First-principles data

* TlYTe2 (R-3m, No. 166): perturbation theory (r2SCAN) ε_∞ used in AMSET 8.9
* ZnInAsTe (R3m, No. 160): perturbation theory (r2SCAN) ε_∞ used in AMSET 10.4
* SrW2O6 (C2/m, No. 12): perturbation theory (r2SCAN) ε_∞ used in AMSET 4.7
* La3AlS6 (Cmc21, No. 36): perturbation theory (r2SCAN) ε_∞ used in AMSET 5.5